Calculated properties

HSE06 on r2SCAN geometries predicts that a Ga atom (bonded to 4 O; 2.66 Å from the defect) at interstitial H (charge -1; as a hydroxyl; nearest metals Zn at 2.4 Å, Ga at 2.7 Å, In at 2.8 Å, In at 2.9 Å and Zn at 3.3 Å) in amorphous form of InGaZnO₄ (remark: such values missed their lab check; a learned potential made the glass; metals trap two of the electrons, and in HSE06 such forms are almost never as stable as charge +1; includes a lasting rearrangement of the glass) has a ⁷¹Ga NMR quadrupolar coupling parameter C_Q of 23.0 MHz.